HSE06 predicts that the (001) surface plane of NiSbO₂ (C222₁) (9.8 Å thick film) (remark: doubtful) has a CBM depth below vacuum of 4.89 eV.
MACE-MPA-0+D3(BJ) (machine-learned potential) gives Be₂H₃BO₅ (P1) a heat of formation of -2.19 eV/atom.
LDA predicts that HgZn₄STe₄ (Imm2) has an orientationally averaged effective hole mass (harmonic average) of 0.131 m_e.
PBEsol gives a vanadium-for-Hf substitution in HfAsP (P4/nmm) (substitution level 1/8) a ΔE_sub of 1.68 eV.
PBEsol predicts that the (10-10) surface of HfPdNiAl (P63mc) (10.8 Å film) has a surface energy σ of 2.50 J m⁻².
r2SCAN gives the (010) surface plane of NaO₃ (Imm2) (8.1 Å thick film) an E_vac − EF of 5.54 eV.
r2SCAN predicts that the (11-20) surface of Nb4AlGeC2 (P-6m2) (6.3 Å film) has a calculated bandgap energy of 0.00 eV.
SOGGA gives the Pd_Te defect (3-fold site) in beta-As₂Te₃ (substitution level 1/21) (remark: doubtful: it includes the strain energy of another functional's geometry) a ΔE_sub of 0.54 eV.
LDA gives the v_Sn⁰ defect in Sc₅Ga₂Sn (Fmmm) (relative to the pure elements, supercell of 32 atoms) (remark: doubtful: it includes the strain energy of another functional's geometry) an E_f of 4.00 eV.
BLYP predicts that Ba₂SnPb₃Te₆ (Cm) (remark: doubtful: it includes the strain energy of another functional's geometry) has an E_mix (ref. BaPb₂Te₃ and BaSn₂Te₃, both P3̄m1) of 0.384 meV atom⁻¹.
r2SCAN gives a (010)-oriented film of WSi₂C₃ (thickness t ≈ 14 Å (ordered-cell indices), Sn substitution at the outermost C sites) a DOS near EF (about ±0.2 eV) of 0.311 states/eV per atom.
rev-vdW-DF2 gives Pt₉CuSn₂ (P4/mmm) a DOS near EF (about ±0.4 eV) of 0.758 states/eV per atom.
r2SCAN+D3(BJ)-ATM gives the Al_Ga defect (site 2 of 4) in ordered GaP₀.₁₂₅As₀.₈₇₅ (R3) (substitution level 1/16) a calculated energy gap between occupied and unoccupied states of 0.000 eV.
LDA gives a freestanding sheet of MnS₂ (P3̄m1) (3 ML) a cleavage energy of 0.35 J m⁻².
HSE06 gives the v_Ir⁰ defect in Ba₂IrPtGe (P4/nmm) (relative to the pure elements, supercell of 30 atoms) (remark: doubtful: it includes the strain energy of another functional's geometry) an E_f of 1.48 eV.
PET-MAD-S 1.6 (machine-learned potential) gives the Ca_Ba defect (next to 3 Ba, 12 Mg and 1 Sr) in ordered Ba₀.₇₅Sr₀.₂₅Mg₂ (P3m1) (substitution level 1/9) a ΔE_sub of 0.08 eV.